DFT results

K<sub>2</sub>Ag<sub>2</sub>SnSe<sub>4</sub> [No. 13]; r2SCAN+rVV10; C46 -1.1 GPa
Co2(AsO4)(OH) [Pnnm]; r2SCAN+U; C11 103 GPa; C12 64.2 GPa; C13 69.1 GPa; C22 171 GPa; C23 70.9 GPa; C33 160 GPa